[transition-state theory on rev-vdW-DF2//r2SCAN+rVV10] methylated amorphous SiO2 with 2.8 × 10¹⁴ Si-CH3/cm² and 1.4 × 10¹⁴ OH/cm² (SiOCH model), tricarbonyl(cycloheptatriene)molybdenum adsorbed, 1.45 nm² slab cell, gas phase at 10 Pa (remark: not checked against measurements; one patch of a glass that a learned potential made; the slab may have a lower form): log10 of the equilibrium fractional coverage by the intact molecule, ignoring reactions (250 °C) = -8.5
[transition-state theory on r2SCAN+rVV10] clean Ru(0001) surface, (cyclopentadienyl)tris(dimethylamido)hafnium adsorbed on a full inhibitor layer of hexanethiol (bound by HexSH → C6H13S* + ½ H2; 5.7 per nm²), 1.57 nm² slab cell, gas phase at 10 Pa (remark: not checked against measurements; with estimated vibrations): log10 of the equilibrium fractional coverage by the intact molecule, ignoring reactions (250 °C) = -11.5
[transition-state theory on rev-vdW-DF2//r2SCAN+rVV10] bare TiN(100), MoO2Cl2 adsorbed on a full inhibitor layer of trichloro(propyl)silane (bound by Si(nPr)Cl3 → SiC3H7Cl2* + Cl*; 1.7 per nm²), less one molecule per cell,, 1.78 nm² cell, gas at 10 Pa (remark: not checked against measurements; its electronic state is in doubt; with estimated vibrations): log10 of the equilibrium fractional coverage by the intact molecule, ignoring reactions (400 °C) = 0.0
[transition-state theory on optB88-vdW//r2SCAN+rVV10] OH/NH-covered β-Si3N4(0001), with 6.0 OH nm⁻² and 6.0 NH nm⁻², tris(acetylacetonato)ruthenium adsorbed, 1.50 nm² slab cell, gas phase at 10 Pa (remark: not checked against measurements; a lower, reacted state exists; the slab has a lower form): log10 of the equilibrium fractional coverage by the intact molecule, ignoring reactions (250 °C) = -5.5